Calculated properties

Q: What does ωB97M-V//ωB97X-D3(BJ) give for the removal of one bromine atom from an isolated CClBr3 molecule to leave CClBr2 (remark: not checked against measurements)?
A: The D_0 is 2.21 eV.

Q: What does r2SCAN+rVV10 give for the reaction AlMe2(OiPr) → C5H12AlO* + H* (by C-H scission; AlMe2(OiPr) = isopropoxodimethylaluminium) on bare Mo(110) (1.12 nm² cell) (remark: this method missed its lab check on barriers; a lower path may exist; other bonds change too)?
A: The activation barrier from the adsorbed state is 0.29 eV, the transition-state energy relative to the separated reactants is -2.59 eV and the highest barrier measured from an on-path minimum is 0.46 eV.

Q: What does r2SCAN meta-GGA give for interstitial O at the Σ3 (112)[1-10] symmetric tilt grain boundary in RuAl with the CsCl structure (one solute atom per 0.87 nm²) (remark: not checked against measurements; the host has moments that may be an artifact)?
A: The change in Griffith work of interfacial separation per solute atom (Rice-Wang, negative if embrittling), solute at the energetically preferred site on either fracture surface is -1.83 eV, the change in work of separation per unit area (solute at its most stable site on either fracture surface) is -0.34 J/m^2 and the solute segregation energy to the free surface of RuAl, interstitial bulk reference, most favourable site on either fracture surface (negative favours segregation) is -2.44 eV.

Q: What does r2SCAN+rVV10 give for Ag adatom on a free-standing 1H-MoS2 monolayer with a V_S2 column vacancy (top and bottom S of the same column missing) (where it lands) (remark: this method missed its lab check)?
A: The out-of-plane distance from the centre plane of the sheet is 2.23 Å.

Q: What does transition-state theory on r2SCAN+rVV10 give for the reaction Si-O + HF → Si-F + H-O of one molecule with one Si-O bond in non-crystalline Al2SiO5 (at one 1.57 Å bond picked for a low transition state, with the attacked Si bonded to 4 O, and the leaving O to 1 Si and 1 Al at an angle of 121° to the bond) (remark: not checked against measurements; a learned potential made the glass; other bonds change too; the search is unsure in glasses with a metal; rough, as the saddle's unstable mode wasn't resolved; the attacked bond doesn't fully break; no tunnelling or back reaction)?
A: The log₁₀ k (k in s⁻¹, from the reactant complex, 400 °C) is 12.0, the log10 of the rate in s⁻¹, normalized per bond, at the equilibrium gas loading for 1 bar and 400 °C is 6.9, the log₁₀ k (k in s⁻¹, from the reactant complex, 900 °C) is 12.2 and the log10 of the rate in s⁻¹, normalized per bond, at the equilibrium gas loading for 1 bar and 900 °C is 6.1.

Task: estimate the RPBE result for a single Cu adatom on Ru(0001) with Zn in a quarter of its top layer (remark: the same calculation in r2SCAN+rVV10 missed its lab check on metal adatoms; the added element's arrangement is assumed).
Answer: ΔE_ads from the free atom (negative = exothermic) -2.757 eV

Q: What does r2SCAN-D4//ωB97X-D3(BJ) give for the gas-phase ion-pair formation e⁻ + Al(iBu)3 → Al(iBu)2⁻ + iBu⁺ (rearranged) + e⁻ (remark: not checked against measurements)?
A: The thermochemical threshold at 0 K is 8.62 eV.

Q: What does DFT (PBEsol) give for antipolar Pbca ZrO2 co-doped with 6.25% Y and 3.12% Ti on the cation sublattice and charge-compensated by 1.56% vacancies on the O sublattice (stress-free, one quasi-random Zr29Y2TiO63 cell) (remark: not checked against measurements)?
A: The ΔE vs. Pca2_1 is -7.7 meV per formula unit.

Task: estimate the rev-vdW-DF2//r2SCAN+rVV10 result for the reaction N-H* + Ru(cymene)(chd) → N-Ru(cymene)(chd·H)* (Ru(cymene)(chd) = (1,3-cyclohexadiene)(p-cymene)ruthenium) on amorphous Si3N4 surface with 4.3 NH2 nm⁻² and 4.3 NH nm⁻² (1.16 nm² cell) (remark: not checked against measurements; its edge-sharing tetrahedra may be unusually reactive; one patch of a glass that a learned potential made; the slab has a lower form).
Answer: energy of the adsorbed products relative to the separated reactants -0.07 eV

Task: estimate the B2GP-PLYP-D3(BJ)//ωB97X-D3(BJ) result for the removal of one chlorine atom from an isolated LaCl2(NCO) molecule to leave LaCl(NCO) (remark: not checked against measurements).
Answer: D_0 5.27 eV

Q: What does B2GP-PLYP-D3(BJ)//ωB97X-D3(BJ) give for gaseous InMe3(NCMe) (name: (acetonitrile)trimethylindium) (remark: not checked against measurements)?
A: The vertical ionization energy is 8.12 eV, the adiabatic ionisation energy is 7.11 eV, the electron affinity E(optimized neutral) − E(optimized anion) is 0.08 eV and the negative-ion vertical detachment energy is 1.56 eV.

Task: estimate the r2SCAN on r2SCAN+rVV10 geometries result for a surface Hf atom (bonded to 7 O; 1.8 Å below the adsorbate-free surface's top heavy atom) beside intact adsorbed TaCl5 on OH-terminated m-HfO2(-111) (terminal OH: 2.3 nm⁻², bridging OH: 2.3 nm⁻²) (coverage 0.76 per nm²) (remark: a bond of the surface opens).
Answer: ground-state QTAIM charge of Hf 2.67 e and q_Bader(Hf) with the core hole (hole charge included) 2.82 e

Task: estimate the PBEsol on r2SCAN geometries result for Ag diffusion by exchange with a vacancy in rhenium (P63/mmc) (on Re's site, paired with a vacancy of Re) (remark: the same calculation in r2SCAN missed its lab check on differences between solutes).
Answer: activation energy for diffusion including vacancy formation, thermal equilibrium vacancies 5.10 eV and Ea for diffusion at constant cv 1.61 eV

Task: estimate the HSE06 ΔSCF on r2SCAN+rVV10 geometries result for a Si atom (bonded to 2 H and I, and to O of the surface) of intact adsorbed SiH2I2 on amorphous Al2O3 with 7.2 OH per nm² (coverage 0.90 per nm²) (remark: not checked against measurements; one small patch, and a learned potential made the glass; the surface is metastable, as it has a lower form; partly dissociated, with a bond stretched by over 18%; a bond of the surface opens).
Answer: Si 2p3/2 binding energy shift with respect to Si bound to 2 H and 2 I atoms in gaseous SiH2I2 -0.81 eV

Q: What does harmonic transition-state theory on RPBE//rev-vdW-DF2 give for scission of surface-bound CH3N(CH3)CHC(CH3)(O)O into surface-bound CH3N(CH)CH3 and CH3C(O)O on Cu(111)?
A: The 200 °C forward rate constant, log10(k/s⁻¹) is 9.2, the 300 °C forward rate constant, log10(k/s⁻¹) is 9.9, the 400 °C forward rate constant, log10(k/s⁻¹) is 10.4 and the log10 kb (s⁻¹ per site, unit coverages) at 300 °C is -1.6.

Q: What does one-shot HSE06 on r2SCAN+rVV10 orbitals and geometries give for a freestanding (110)-oriented nonpolar Pbcn ZrO2 thin film with a thickness of 4 cation layers (indexed on a 5.0 × 5.6 × 5.2 Å cell, with 3 H2O taken up on each face per 39 Å² cell) (remark: the same calculation in r2SCAN+rVV10 missed its lab check; the Pbcn crystal isn't quite a minimum; it may have no barrier to the lower form; only metastable)?
A: The surface formation energy (mean of both faces, relative to the crystal and free H2O at 0 K) is -0.19 J/m^2 and the E_ads per H2O on the clean slab (negative if exothermic) is -1.327 eV.

Q: What does PBEsol on r2SCAN geometries give for Pt diffusion by exchange with a vacancy in hafnium mononitride (Fm-3m) (on Hf's site, paired with a vacancy of Hf, rich limits set by the pure elements or spontaneous vacancies, ignoring other compounds) (remark: the same calculation in r2SCAN missed its lab check; diffusion in real samples may be far faster)?
A: The diffusion activation energy at the equilibrium vacancy concentration under Hf-rich conditions is 4.86 eV and the diffusion activation energy at the equilibrium vacancy concentration under N-rich conditions is 2.96 eV.

Q: What does vdW-DF2 give for adsorption of CF2 on Ta-terminated θ-TaN(0001) (bare) (coverage 1.12 per nm², reacted: split into CF (on Ta) and F (on Ta), 1 C-F bond opened) (remark: the same calculation in r2SCAN+rVV10 missed its lab check; the surface is metastable, as it has a lower form; other products may be lower)?
A: The ΔE_ads, reactive, from the gas phase (exothermic < 0) is -5.81 eV.

Task: estimate the HSE06 on r2SCAN+rVV10 geometries result for rock salt Al0.75Sc0.25N with Gd on 16.7% of the cation sites (stress-free, one quasi-random Al28Sc12Gd8N48 cell) (remark: not checked against measurements; 4f levels left out).
Answer: valence-band maximum relative to that of the wurtzite phase, aligned at the anions 0.92 eV and conduction band minimum relative to that of the wurtzite phase, anion-aligned -1.19 eV

Q: What does PBE0-D3(BJ)//ωB97X-D3(BJ) give for the gas-phase dissociative ionization e⁻ + AuCl(PMe3) → Au(PMe3)⁺ + Cl + 2 e⁻ (remark: not checked against measurements)?
A: The thermochemical threshold at 0 K is 10.21 eV.

Q: What does ωB97X-D3(BJ) give for the transition state of the gas-phase silylation MoH2Cp2 + Si2H6 → MoH(SiH3)Cp2 + SiH4 (singlet path)?
A: The r_Mo–H (breaking bond) is 1.74 Å, the Mayer bond order (MBO) of the Mo–H bond being broken is 0.44, the breaking Si-Si bond distance is 2.70 Å, the Mayer bond order (MBO) of the Si–Si bond being broken is 0.55, the distance between the Mo and Si atoms of the bond being made is 2.76 Å and the Mayer bond order of the forming Mo-Si bond is 0.58.

Q: What does scalar-relativistic MP2 give for a free pair of neutral boron and rhodium atoms (lowest electronic state found, relative to the separate atoms) (remark: not checked against measurements)?
A: The E_int at R = 0.125 Å is 10303.1 eV, the E_int at R = 0.15 Å is 7459.9 eV, the E_int at R = 0.2 Å is 4399.3 eV, the E_int at R = 0.25 Å is 2821.3 eV, the E_int at R = 0.3 Å is 1860.5 eV and the E_int at R = 0.35 Å is 1262.7 eV.

Q: What does r2SCAN-D4//ωB97X-D3(BJ) give for the gas-phase ion-pair formation e⁻ + AlCl2(OPh) → AlCl(OPh)⁺ + Cl⁻ + e⁻ (remark: not checked against measurements)?
A: The thermochemical threshold at 0 K is 8.91 eV.

Task: estimate the r2SCAN-D4/SMD//B3LYP-D4 result for the aqueous cleavage of the Si-O bond of Si(OH)3-OH by OH⁻ (3 further explicit waters, etchant at 1 mol/L, associative path) (remark: this method missed its lab check).
Answer: overall free-energy barrier ΔG‡ (25 °C, largest climb from the reactants or any earlier minimum) 51.3 kJ mol⁻¹ and log10 of the pseudo-first-order Eyring rate constant per bond in s⁻¹ at 25 °C and 1 mol/L etchant 3.8